{"formula": "CaMgSi2O6 glass", "case": "one N2 molecule, at one cell's bottleneck, in a ring of 1 Ca, 1 Mg, 3 Si and 5 O atoms, centred 1.49 Å from the nearest atom of the undisturbed glass, closest contact N to O 2.34 Å", "xc": "rev-vdW-DF2 on r²SCAN+rVV10 geometries", "remark": "not checked against measurements; a learned potential made the glass; bonds of the glass change; a lower path may be missing", "bottleneck energy of the easiest permeation path through the glass, relative to the permeant in vacuum [eV]": 3.20, "bottleneck energy of the easiest diffusion path through the glass, relative to the most stable site [eV]": 2.53}
{"formula": "amorphous TiSi2O6", "case": "one N2 molecule, at one cell's bottleneck, in a ring of 1 Ti, 7 Si and 8 O atoms, centred 1.7 Å from the nearest atom of the undisturbed glass, closest contact N to O 2.64 Å", "xc": "r²SCAN on r²SCAN+rVV10 geometries", "remark": "not checked against measurements; a learned potential made the glass", "bottleneck energy of the easiest permeation path through the glass, relative to the permeant in vacuum [eV]": 1.26, "bottleneck energy of the easiest diffusion path through the glass, relative to the most stable site [eV]": 1.39}
{"formula": "amorphous SiO2 with one OH group to six Si (modelled as Si36O75H6)", "case": "one Cl2 molecule, at one cell's bottleneck, centred 0.73 Å from the nearest atom of the undisturbed glass, closest contact Cl to H 2.31 Å", "xc": "PBE0-D3(BJ) on r²SCAN+rVV10 geometries", "remark": "not checked against measurements; the glass is a bond-switching model", "bottleneck energy of the easiest permeation path through the glass, relative to the permeant in vacuum [eV]": 0.96, "bottleneck energy of the easiest diffusion path through the glass, relative to the most stable site [eV]": 1.27}
{"formula": "Hf2Si2O5N2 glass", "case": "one H2O molecule, at the bottleneck in one periodic cell, closest contact 1.79 Å between H of the gas and O of the glass, opening centred 1.18 Å from the nearest atom of the undisturbed structure", "xc": "r²SCAN on r²SCAN+rVV10 geometries", "remark": "not checked against measurements; a learned potential made the glass; bonds of the glass change; for the intact gas, which may also react with the glass; the gas reacts beyond the saddle", "bottleneck energy of the easiest permeation path through the glass, relative to the permeant in vacuum [eV]": 2.43, "bottleneck energy of the easiest diffusion path through the glass, relative to the most stable site [eV]": 3.05}
{"formula": "amorphous La2Si2O7", "case": "one H2 molecule, at one cell's bottleneck, in a ring of 2 La, 3 Si and 5 O atoms, centred 0.85 Å from the nearest atom of the undisturbed glass, closest contact H to O 2.03 Å", "xc": "rev-vdW-DF2 on r²SCAN+rVV10 geometries", "remark": "not checked against measurements; a learned potential made the glass; bonds of the glass change", "bottleneck energy of the easiest permeation path through the glass, relative to the permeant in vacuum [eV]": 1.11, "bottleneck energy of the easiest diffusion path through the glass, relative to the most stable site [eV]": 1.19}
{"formula": "Sc2O3 glass", "case": "one H2 molecule, at one cell's bottleneck, in a ring of 4 Sc and 4 O atoms, centred 1.71 Å from the nearest atom of the undisturbed glass, closest contact H to O 1.76 Å", "xc": "PBE0-D3(BJ) on r²SCAN+rVV10 geometries", "remark": "not checked against measurements; a learned potential made the glass; for the intact gas, which may also react with the glass", "bottleneck energy of the easiest permeation path through the glass, relative to the permeant in vacuum [eV]": 1.73, "bottleneck energy of the easiest diffusion path through the glass, relative to the most stable site [eV]": 1.34}